compound	symmetry	case	functional	remark	net magnetic moment [μB per atom]	experiment
GaMn$_3$	Fm$\bar{3}$m, #225	-	LDA (VWN)	not the ground state	1.63	GaMn3 (cubic D0_3, Fm-3m): saturation moment per atom 0.133 μB (film, 300 K, on V-buffered MgO, possible atomic disorder)
Cr$_3$Cu$_2$SbS$_8$	R$\bar{3}$m, #166	-	HSE06	-	0.64	-
MnCuIn$_2$S$_4$	Fmm2, #42	-	r²SCAN	-	0.54	-
CoSnO3	R-3	-3% uniaxial strain along [0001], other dimensions held	GGA-PBEsol	-	0.60	-
NpP	Pm$\bar{3}$m, #221	-	rVV10	-	1.95	-
ordered MnTe$_{0.375}$Se$_{0.625}$	Cm, #8	on the lattice of Zn8Te3Se5	SOGGA	-	1.94	-
Ni$_2$PtMnW$_2$	P4mm, #99	+1.6% biaxial strain in the (100) plane, other dimensions held	HSE06	-	0.27	-
ZnSnEu$_3$Te$_5$	R3m, #160	+3% biaxial strain in the (0001) plane, other dimensions held	HSE06	-	2.10	-